First-principles data

crystal & symmetry & case & method & remark & result \\
\hline
PtNiGeSi & Pmc2$_{1}$, No. 26 & strained +0.75% in shear between [001] and [100] & GGA-PBE & - & density of electronic states g(E) within roughly 0.2 eV on either side of the Fermi level 0.256 states/eV per atom \\
ordered Ba$_{0.5}$Ca$_{0.5}$Si$_{2}$ & P2/m, No. 10 & in the BaSrSi$_{4}$ lattice & GGA-PBE & - & density of electronic states g(E) within roughly 0.2 eV on either side of the Fermi level 0.220 states/eV per atom \\
lithium zinc aluminum antimonide Li$_{2}$Zn$_{2}$AlSb & R3m, No. 160 & - & DFT-LDA & - & density of electronic states g(E) within roughly 0.2 eV on either side of the Fermi level 0.267 states/eV per atom \\
Ga2Al2NAs3 & R3m & - & LAK & - & density of electronic states g(E) within roughly 0.2 eV on either side of the Fermi level 0.059 states/eV per atom \\
HfAl intermetallic & P$\bar{6}$m2, No. 187 & uniaxial [1$\bar{1}$00] strain of +1% & MS2 & - & density of electronic states g(E) within roughly 0.2 eV on either side of the Fermi level 1.067 states/eV per atom; ⟨v$_{F}$⟩ 3.780 10⁵ m/s \\
Na2CoPbO4 & C2/m & - & GGA-PBE & doubtful & density of electronic states g(E) within roughly 0.2 eV on either side of the Fermi level 0.183 states/eV per atom; spin polarisation of the electronic states near the Fermi level -86.14 % \\
ZrCu & P-6m2 & - & GGA-PBEsol & - & density of electronic states g(E) within roughly 0.2 eV on either side of the Fermi level 0.937 states/eV per atom; ⟨v$_{F}$⟩ 3.520 10⁵ m/s \\
TaWCSi & C2/m & - & SCAN & - & density of electronic states g(E) within roughly 0.2 eV on either side of the Fermi level 0.347 states/eV per atom \\